DFT results

Within WC, CaGa$_{2}$ (R$\bar{3}$m) is found to have a V/N of 23.9 Å3/atom.
In$_{4}$MgSSb$_{4}$ (R3m) was studied in DFT (r2SCAN) (remark: doubtful: the gap is so narrow that the bands may be inverted), where its harmonic average of the effective mass of holes over crystal directions equals 0.072 mₑ.
Ag$_{3}$LaMg$_{3}$Pr$_{2}$ (Amm2) was studied in DFT-PBEsol, where its net magnetization equals 0.59 Bohr magnetons per atom.
CuGa$_{4}$Ir$_{3}$La$_{2}$ (P$\bar{4}$m2) (+2% (110) biaxial strain, out-of-plane dimension fixed) was studied in PET-OMAD-S (machine-learned potential), where its E$_{strain}$ equals 11.01 meV atom⁻¹ and its average in-plane stress (σ$_{xx}$ + σ$_{yy}$)/2 (tensile > 0) equals 4.553 GPa.
Within DFT-PBEsol, face-centered cubic tungsten is found to have an electronic density of states near the Fermi level (within about 0.2 eV) of 1.287 states/eV per atom and a Fermi-surface average of v$_{F}$ of 4.751 10⁵ m/s.
Within hybrid DFT (HSE06), Sn5CdSe6 (C2/m) is found to have a calculated electronic band gap of 0.37 eV.
Within MACE-MPA-0 (machine-learned potential), Ge$_{3}$PbTe$_{4}$ (Pm) is found to have an E$_{form}$ of -0.17 eV/atom.
Within PET-OMat-S (machine-learned potential), Ag$_{4}$Au$_{5}$Zn (P2/m) is found to have a bulk modulus B$_{0}$ of 108 GPa.
Within DFT-PBEsol, Co3Pt2Ni (P3m1) is found to have an E$_{form}$ of 0.03 eV/atom.
Within DFT (r2SCAN), MgSe$_{2}$Te$_{3}$Zn$_{4}$ (R3m) is found to have an E$_{form}$ of -0.73 eV/atom.
Within DFT-PBEsol, NiTi2S4 (C2/m) is found to have a bulk modulus B$_{0}$ of 105 GPa.
In$_{2}$Se$_{8}$Zn$_{5}$ (I$\bar{4}$m2) was studied in hybrid DFT (HSE06), where its crystal density equals 5.221 g/cm3, its avg. NN distance r$_{NN}$ equals 2.466 angstrom, its a equals 8.104 angstrom, its c-axis length equals 11.51 angstrom and its average distance from the Se site to its first coordination shell equals 2.519 angstrom.
GaNi$_{4}$SbZr$_{2}$ (P$\bar{3}$m1) was studied in DFT-PBEsol, where its electronic density of states near the Fermi level (within about 0.2 eV) equals 0.549 states/eV per atom, its polycrystalline shear modulus in the Voigt-Reuss-Hill approximation equals 72.82 GPa, its Hill Young's modulus E$_{H}$ equals 190.6 GPa, its elastic modulus C$_{11}$ equals 277.7 GPa, its elastic modulus C$_{12}$ equals 135.9 GPa and its elastic modulus C$_{13}$ equals 108.0 GPa.
Within hybrid DFT (HSE06), As$_{3}$Be$_{4}$Cs (P4/mmm) (uniaxially strained by +3% along [001], zero transverse strain) is found to have an effective mass of electrons of 0.36 mₑ.
CFN (I4mm) was studied in PET-MAD-S 1.6+D3(BJ) (machine-learned potential) (remark: without LO-TO splitting), where its maximum zone-center phonon frequency (no LO-TO splitting) equals 2401 cm-1.
SrLaCu2Al12 (I4/mmm) was studied in DFT (r2SCAN), where its E$_{form}$ equals -0.27 eV/atom.
Within hybrid DFT (HSE06), CaMg$_{5}$Se$_{6}$ (C2/m) ((100) in-plane biaxial strain of +1.6%) is found to have an effective mass of electrons of 0.34 mₑ.
Ag$_{3}$Co$_{2}$Ir$_{3}$ (Amm2) (using the Co$_{2}$Ag$_{3}$Cu$_{3}$ cell parameters) was studied in DFT (LDA), where its electronic density of states near the Fermi level (within about 0.2 eV) equals 1.174 states/eV per atom, its spin polarization around the Fermi energy equals -18.72 % and its largest local spin magnetic moment μ$_{spin}$ equals 0.803 Bohr magnetons.
Pb$_{6}$SSe$_{6}$Sn (R3m) was studied in DFT-PBEsol (remark: without LO-TO splitting), where its maximum zone-center phonon frequency (no LO-TO splitting) equals 206 cm-1.
As$_{2}$KPb$_{2}$Rb (P3m1) was studied in hybrid DFT (HSE06), where its effective mass of electrons equals 0.23 mₑ.
rhombohedral phosphorus ((0001) in-plane biaxial strain of -2%) was studied in HSE06+D3(BJ), where its calculated electronic band gap equals 0.00 eV. As measured, unstrained P (black phosphorus) has a band gap of 0.31 eV (direct, bulk).
ScV$_{2}$ (P6/mmm) was studied in DFT (LDA), where its V/N equals 15.3 Å3/atom.
Within DFT (r2SCAN), AlSnTi$_{4}$ (P$\bar{6}$m2) is found to have an electronic density of states near the Fermi level (within about 0.2 eV) of 0.923 states/eV per atom.
AlBiCd$_{2}$O$_{6}$ (R3) was studied in r2SCAN0, where its calculated electronic band gap equals 3.05 eV.
CeGd$_{2}$In$_{3}$ (P4/mmm) was studied in HISS, where its net magnetization equals 2.76 Bohr magnetons per atom.
TaIr3O8 (R-3) was studied in DFT (r2SCAN), where its bulk modulus B$_{0}$ equals 316 GPa.
Within sX-LDA, AlNiTcTi (F$\bar{4}$3m) is found to have a calculated electronic band gap of 0.00 eV.
Nb2MnFeIr2Al2 (P-4m2) (-0.75% biaxial strain in the (001) plane) was studied in DFT-PBEsol, where its calculated electronic band gap equals 0.00 eV.
Mg$_{3}$Pb$_{2}$Pd$_{4}$ (P$\bar{3}$m1) was studied in MACE-MPA-0 (machine-learned potential) (remark: without LO-TO splitting), where its maximum zone-center phonon frequency (no LO-TO splitting) equals 238 cm-1.
EuZnBi (P63/mmc) was studied in DFT-PBEsol, where its V/N equals 25.5 Å3/atom.
Nb4W (I4/m) was studied in r2SCAN+SOC, where its V/N equals 17.5 Å3/atom.
AgBaNaSe$_{2}$ (Cmme) was studied in HSE12+SOC, where its V/N equals 27.1 Å3/atom.